Formula & Case & Theory & mag. moment on the Ir (atomic spheres, 190.19 fs) [Bohr magnetons] & mag. moment on the Ir (atomic spheres, 250.19 fs) [Bohr magnetons] \\
\hline
clean Ir(111) & recoil ejection of Ir from the surface, Ir PKA (outermost, 9 Ir–Ir bonds to the surface), E_PKA = 9.783 eV at 0° to the outward normal, 0.76 nm² cell, 0 K, 1 trajectory & r2SCAN molecular dynamics & 2.51 & 2.45 \\